compound; case; method; remark; result
C on Si's site near the interface of SiO2 on 4H-SiC(1-100); 1.1 Å into the 4H-SiC from interface 1, at a site bonded to 3 C + 1 O; HISS; "one site in one model; a metastable level in HSE06; the same calculation in HSE06 missed its lab check"; transition level above valence band of 4H-SiC (+1/0) 0.17 eV
C DB backed by three Si atoms near the 4H-SiC(0001)/Al2O3 interface; interface 2 (Al2O3 on the carbon face, (000-1), of 4H-SiC), 1.0 Å into the 4H-SiC; DFT-HSE06; "one site in one model; one charge is only metastable; this method failed its lab check"; "transition level above valence band of 4H-SiC (+1/0) -0.20 eV; transition level below conduction band of 4H-SiC (+1/0) 3.33 eV; transition level above valence band of amorphous Al2O3 (+1/0) 2.27 eV; transition level below conduction band of amorphous Al2O3 (+1/0) 3.17 eV"